Computed values

r2SCAN ΔSCF on r2SCAN+rVV10 geometries predicts that a surface W atom (bonded to H and 10 W, and to Si of the adsorbate; level with the adsorbate-free surface's top heavy atom) beside reacted SiHCl3 (split into Cl2HSi (on W) and Cl (on W)) on bare W(110) slab (surface concentration Γ = 0.88 nm⁻²) (remark: its lab check passed, but had no case like this; other products may be lower) has a core-level W 4f7/2 binding energy (from the Fermi level, calibrated to one measured line) of 31.00 eV, a core-level W 4f7/2 binding-energy shift (relative to the substrate's own line) of -0.39 eV, an initial-state part of the W 4f7/2 shift (relative to the substrate's own line) of -0.34 eV and a final-state (screening) part of the W 4f7/2 shift (relative to the substrate's own line) of -0.05 eV.